First-principles data

According to rVV10, V₂O₅ (vanadium pentoxide) (P-1) (uniaxial strain ∥ [100]: +1%) has a length of lattice vector b of 6.610 Å, a lattice parameter c of 6.716 Å, a density ρ of 3.250 g/cm^3, a mean nearest-neighbour distance of 1.685 Å, a longest O bond length in the first coordination shell of 2.023 Å and an average strain perpendicular to the loading direction of -0.140 %. Measurements on unstrained V2O5 (shcherbinaite, Pmmn) find a density of 3.36 g/cm³ (synthetic).
At the PBEsol level, CaCdC4N4S4 (C2) shows an ε_s of 6.3.
According to PET-OMAD-S (machine-learned potential), GaPt₂Hf (P6₃/mmc) ((11-20)-plane biaxial strain: +1.5%) has a volume per atom of 17.0 Å³/atom.
According to r2SCAN, KLu2TaO6 (C2/m) has a highest Γ-point phonon frequency of the simulation cell of 818.0 cm-1.
According to PBEsol, 3C-silicon carbide has a bulk modulus of 221 GPa. In the lab, it shows a bulk modulus of 210 GPa (cubic, 293 K, polycrystal average from single-crystal data).
According to PBEsol, NiCoFe (I4mm) (remark: without LO-TO splitting) has a highest Γ-point phonon frequency of 278 cm-1.
At the HSE06+D3(BJ) level, Sr₂TeBrCl (P3m1) shows a computed band gap of 3.76 eV.
At the HSE06 level, FeTa₅ (P4/mmm) ((100)-plane biaxial strain: +2.4%) shows a mean density of states in a window of roughly ±0.2 eV centred on E_F of 0.779 states/eV per atom, a spin polarisation in the vicinity of the Fermi level of 9.73 %, a maximum site-projected spin moment of 2.712 μ_B, an energy relative to the unstrained structure of 13.84 meV atom⁻¹ and a mean in-plane stress σ_∥ (positive = tensile) of 4.209 GPa.
According to r2SCAN, Pb5S3Se2 (R-3m) (-4.5% uniaxial strain along [0001], other dimensions held) has an energy relative to the unstrained structure of 14.56 meV atom⁻¹ and a uniaxial stress (tension positive) of -3.796 GPa.
At the HSE06 level, NiCo₃V₂ (Cmmm) (P = 5 GPa) shows a mean density of states in a window of roughly ±0.2 eV centred on E_F of 0.658 states/eV per atom.
At the BLYP level, CuIrLaCa (Amm2) shows a volume per atom of 24.6 Å³/atom.
At the HSEsol level, rock-salt zirconium carbide (Fm-3m) (uniaxial strain ∥ [111]: +2%) shows a mean density of states in a window of roughly ±0.2 eV centred on E_F of 0.106 states/eV per atom, an energy relative to the unstrained structure of 6.953 meV atom⁻¹ and a uniaxial stress (tension positive) of 8.659 GPa.